Simulation summary

Q: What does DFT (r2SCAN) give for the 119Sn Mössbauer parameters of Sr2Sn [Fm-3m, No. 225]?
A: The Sn isomer shift δ (vs. CaSnO3 or SnO2) is 1.78 mm/s and the electric quadrupole splitting at the tin nucleus is 0.00 mm/s.

Task: estimate the r2SCAN+rVV10 result for the 119Sn Mössbauer parameters of KScSnBr6 [P-31c, No. 163].
Answer: Sn isomer shift δ (vs. CaSnO3 or SnO2) 4.21 mm/s, electric quadrupole splitting at the tin nucleus -0.12 mm/s, Vzz at the Sn nucleus 1.40 ×10²¹ V/m² and asymmetry parameter of the electric field gradient at Sn 0.00

Task: estimate the DFT (r2SCAN) result for the 119Sn Mössbauer spectrum of Ti4AlSnN2 [P-6m2].
Answer: Sn isomer shift δ (vs. CaSnO3 or SnO2) 1.93 mm/s, electric quadrupole splitting at the tin nucleus 2.14 mm/s, Vzz at the Sn nucleus -25.8 ×10²¹ V/m² and asymmetry parameter of the electric field gradient at Sn 0.00

Task: estimate the DFT (r2SCAN) result for the 119Sn Mössbauer parameters of TiPd5Sn [P4/mmm, No. 123].
Answer: Sn isomer shift δ (vs. CaSnO3 or SnO2) 1.68 mm/s, electric quadrupole splitting at the tin nucleus 0.66 mm/s, Vzz at the Sn nucleus -7.98 ×10²¹ V/m² and asymmetry parameter of the electric field gradient at Sn 0.00

Task: estimate the DFT (r2SCAN) result for the 119Sn Mössbauer parameters of BaPd4SnAs2 [P4/mmm, No. 123].
Answer: Sn isomer shift δ (vs. CaSnO3 or SnO2) 1.73 mm/s, electric quadrupole splitting at the tin nucleus -0.16 mm/s, Vzz at the Sn nucleus 1.96 ×10²¹ V/m² and asymmetry parameter of the electric field gradient at Sn 0.00

Q: What does r2SCAN+rVV10 give for the 119Sn Mössbauer parameters of BaSnAs [P4/nmm, No. 129]?
A: The Sn isomer shift δ (vs. CaSnO3 or SnO2) is 2.47 mm/s, the electric quadrupole splitting at the tin nucleus is 1.90 mm/s, the Vzz at the Sn nucleus is -22.9 ×10²¹ V/m² and the asymmetry parameter of the electric field gradient at Sn is 0.00.

Task: estimate the DFT (r2SCAN) result for the 119Sn Mössbauer spectrum of In3Ga3Sn [P63/m].
Answer: Sn isomer shift δ (vs. CaSnO3 or SnO2) 2.81 mm/s

Task: estimate the DFT (r2SCAN) result for the 119Sn Mössbauer parameters of LaMg2Ag2Sn2 [R-3m, No. 166].
Answer: Sn isomer shift δ (vs. CaSnO3 or SnO2) 1.90 mm/s, electric quadrupole splitting at the tin nucleus -0.28 mm/s, Vzz at the Sn nucleus 3.37 ×10²¹ V/m² and asymmetry parameter of the electric field gradient at Sn 0.00

Q: What does DFT (r2SCAN) give for the 119Sn Mössbauer parameters of Ni4GaSn [Pmc2_1, No. 26]?
A: The Sn isomer shift δ (vs. CaSnO3 or SnO2) is 1.38 mm/s, the electric quadrupole splitting at the tin nucleus is -0.56 mm/s, the Vzz at the Sn nucleus is 6.70 ×10²¹ V/m² and the asymmetry parameter of the electric field gradient at Sn is 0.04.

Q: What does DFT (r2SCAN) give for the 119Sn Mössbauer parameters of Cu14AuSn [Amm2, No. 38]?
A: The Sn isomer shift δ (vs. CaSnO3 or SnO2) is 1.50 mm/s, the electric quadrupole splitting at the tin nucleus is 0.40 mm/s, the Vzz at the Sn nucleus is -4.28 ×10²¹ V/m² and the asymmetry parameter of the electric field gradient at Sn is 0.85.

Q: What does DFT (r2SCAN) give for the 119Sn Mössbauer parameters of Fe5Sn [P-3m1, No. 164]?
A: The Sn isomer shift δ (vs. CaSnO3 or SnO2) is 1.38 mm/s, the electric quadrupole splitting at the tin nucleus is 0.15 mm/s, the Vzz at the Sn nucleus is -1.84 ×10²¹ V/m² and the asymmetry parameter of the electric field gradient at Sn is 0.00.

Q: What does DFT (r2SCAN) give for the 119Sn Mössbauer parameters of Mn3SnO6 [Pc, No. 7]?
A: The Sn isomer shift δ (vs. CaSnO3 or SnO2) is 0.20 mm/s, the electric quadrupole splitting at the tin nucleus is -0.46 mm/s, the Vzz at the Sn nucleus is 5.48 ×10²¹ V/m² and the asymmetry parameter of the electric field gradient at Sn is 0.35.